compound; symmetry; system; functional; result
magnetoplumbite-type CaAl12O19; -; -; HSE; calculated bandgap 6.39 eV
MgRh3B2; P6/mmm, no. 191; -; r²SCAN; "modulus of rigidity (G) 104 GPa; elastic modulus (E) 270 GPa"
SrAgGe2; Pnma, no. 62; neutral strontium vacancy, under strontium-rich conditions; r²SCAN; defect formation enthalpy ΔH_f 3.35 eV
Ba16MoGe16Si15; R3, no. 146; -; r²SCAN; "D_calc 5.00 g/cm^3; energy relative to competing phases 110 meV atom⁻¹; E_coh 4.00 eV atom⁻¹"